We ran r²SCAN on Hf₂MoAu in P4/mmm and found that its absorptive part ε_2 of the interband dielectric function averaged from 800 to 2500 nm is 29.

We ran r²SCAN on YZnIn in Imm2 and found that its absorptive part ε_2 of the interband dielectric function averaged from 800 to 2500 nm is 29.

When hexagonal Mn₅Si₃ is calculated with r²SCAN, the absorptive part ε_2 of the interband dielectric function averaged from 800 to 2500 nm is 29.

When Sc₃Ir in Immm is calculated with r²SCAN, the absorptive part ε_2 of the interband dielectric function averaged from 800 to 2500 nm is 24.